| Compound | Space group | Case | Functional | Remark | Result |
|---|---|---|---|---|---|
| Sn2LaTaO6 | C2/m | - | MACE-MPA-0+D3(BJ) (machine-learned potential) | - | formation energy -2.52 eV per atom |
| monoclinic Sn2GeSiO8 | P2/m | - | r2SCAN+D3(BJ) | - | volume 10.2 Å³ per atom |
| orthorhombic Sc2InAlN4 | Cmmm | -1% uniaxial strain along [100] | LAK | - | volume 11.1 Å³ per atom |
| tetragonal PbCd2F6 | I4/mmm | - | PBEsol | doubtful; without LO-TO splitting | highest zone-center phonon 414 cm⁻¹ |